SnNb [P2$_{1}$3] | rSCAN | D(E) averaged from about 0.2 eV below to about 0.2 eV above E$_{F}$: 0.439 states/eV per atom
InB$_{4}$As$_{2}$P$_{3}$ [R3m] | DFT-LDA | average volume per atom: 14.4 Å³/atom
GaIn4P2As3 [Imm2], +3% biaxial strain in the (001) plane | DFT-LDA | average volume per atom: 26.0 Å³/atom
RuMo [Pmma] | DFT (r2SCAN) | D(E) averaged from about 0.2 eV below to about 0.2 eV above E$_{F}$: 1.116 states/eV per atom | average Fermi velocity: 3.857 10⁵ m/s | orientationally averaged unscreened plasma frequency: 6.724 eV | ρ$_{0λ}$ averaged over transport directions: 5.724 10⁻¹⁶ Ω m²
RuZnGa2 [P4/mmm] | hybrid DFT (HSE06) | D(E) averaged from about 0.2 eV below to about 0.2 eV above E$_{F}$: 0.391 states/eV per atom | average Fermi velocity: 6.497 10⁵ m/s
AlInCu$_{2}$S$_{4}$ [I$\bar{4}$2m] | DFT (PBEsol) | Debye characteristic temperature from elastic data: 334.0 K
SnGeO$_{4}$ [I$\bar{4}$m2], under biaxial strain of -2.4% in the (001) plane, other dimensions fixed | DFT (PBEsol) | computed minimum direct band gap: 2.270 eV
HfV5W2 [I4/mmm] | DFT (r2SCAN) | density: 11.20 g/cm3 | ⟨d$_{NN}$⟩: 2.681 Å | lattice parameter a: 6.205 Å | cell parameter along the c axis: 6.166 Å | average Hf-site bond length (8 nearest neighbors): 2.681 Å
FrYTe2 [P63/mmc] | PET-MAD-S 1.6 (machine-learned potential) | average volume per atom: 40.5 Å³/atom
NbV5N3 [Cm] | DFT-LDA (remark: doubtful: it includes the strain energy of another functional's geometry) | ΔE$_{f}$: -1.23 eV per atom
Cd$_{3}$Zn$_{3}$SeTe$_{5}$ [P3m1] | DFT (PBEsol) | lowest optical phonon frequency at Γ (imaginary shown as negative): 20.42 cm^-1 | phonon thermal conductivity κ$_{ph}$ in the plane normal to c at 300 K: 2.818 W/m-K
AlIn$_{3}$As$_{2}$Sb$_{2}$ [P3m1], at 2 GPa | GAM | lowest optical phonon frequency at Γ (imaginary shown as negative): 30.28 cm^-1
MgCa$_{4}$Ba [P4/mmm] | mBEEF | average volume per atom: 43.5 Å³/atom
Pt$_{3}$Se$_{6}$S$_{2}$ [P1] | DFT (r2SCAN) | density: 8.391 g/cm3 | ⟨d$_{NN}$⟩: 2.424 Å | lattice parameter a: 6.028 Å | lattice constant b: 6.033 Å | cell parameter along the c axis: 6.112 Å | mean separation ⟨d⟩ between selenium and its 3 closest neighbors: 2.504 Å
Ni$_{2}$TaZr$_{3}$ [Fmm2] | DFT (PBEsol) | ΔE$_{f}$: -0.30 eV per atom
Cu$_{3}$Hf$_{2}$Sc [P4/mmm] | TM (remark: doubtful: the cell isn't fully relaxed) | D(E) averaged from about 0.2 eV below to about 0.2 eV above E$_{F}$: 1.219 states/eV per atom
LuH2Cl [R-3m] | optPBE-vdW | conduction-band effective mass: 0.76 m0
NbSiC$_{2}$ [P6$_{3}$mc] | SevenNet-l3i5 (machine-learned potential) | ΔE$_{f}$: 0.06 eV per atom
KBSiS$_{4}$ [I$\bar{4}$] | PET-OMAD-S (machine-learned potential) | ΔE$_{f}$: -0.70 eV per atom
rock-salt ScSe [Fm-3m], +2% biaxial strain in the (001) plane, other dimensions held | LAK | D(E) averaged from about 0.2 eV below to about 0.2 eV above E$_{F}$: 0.675 states/eV per atom | average Fermi velocity: 6.080 10⁵ m/s | E(ε) − E(0): 10.06 meV atom⁻¹ | average in-plane stress (tensile positive): 4.068 GPa
AlCa$_{2}$Sr [P4/mmm] | r2SCAN+rVV10 | ΔE$_{f}$: -0.08 eV per atom
stannite-type SnHgCu$_{2}$Se$_{4}$, +1.5% axial strain in the [110] direction | DFT (r2SCAN) | lowest optical phonon frequency at Γ (imaginary shown as negative): 35.30 cm^-1
KGeO$_{6}$I [P312], +2.4% axial strain in the [1$\bar{1}$00] direction | MACE-MPA-0 (machine-learned potential) | E(ε) − E(0): 3.598 meV atom⁻¹ | uniaxial normal stress (compression negative): 3.057 GPa
NaBrCl$_{2}$ [R$\bar{3}$m] | HISS (remark: doubtful: it relaxed to a cell whose proportions differ from the given one's by over 8%) | average volume per atom: 27.0 Å³/atom
CaCo2O6 [P-31m], +1.5% uniaxial strain along [11-20] | DFT (r2SCAN) | spin polarization ratio near the Fermi energy: -100 % | maximum site-projected spin moment: 1.096 μB | uniaxial normal stress (compression negative): 2.356 GPa
V$_{2}$ZrCN$_{2}$ [Imm2], with the lattice vectors of ZrNb$_{2}$CN$_{2}$ | DFT (r2SCAN) | D(E) averaged from about 0.2 eV below to about 0.2 eV above E$_{F}$: 0.716 states/eV per atom | orientationally averaged unscreened plasma frequency: 4.131 eV | ρ$_{0λ}$ averaged over transport directions: 9.840 10⁻¹⁶ Ω m²
GaNaS$_{2}$ [P$\bar{3}$m1], with the lattice vectors of NaAlS$_{2}$ | DFT (r2SCAN) | ⟨d$_{NN}$⟩: 2.544 Å | average Ga-site bond length (6 nearest neighbors): 2.456 Å
InPdMg$_{4}$ [I422] | revTPSS | D(E) averaged from about 0.2 eV below to about 0.2 eV above E$_{F}$: 0.331 states/eV per atom
MgPb$_{3}$GeTe$_{5}$ [R3m] | PET-OMat-S (machine-learned potential) (remark: without LO-TO splitting) | highest optical phonon frequency at Γ: 209 cm^-1
SnGaZnSb$_{3}$ [Imm2] | DFT-LDA (remark: doubtful) | D(E) averaged from about 0.4 eV below to about 0.4 eV above E$_{F}$: 0.121 states/eV per atom
VWTaRu [F-43m] | PET-OMAD-S (machine-learned potential) (remark: without LO-TO splitting) | highest optical phonon frequency at Γ: 228 cm^-1
InAlPSb [P2221] | GAM | conduction-band effective mass: 0.07 m0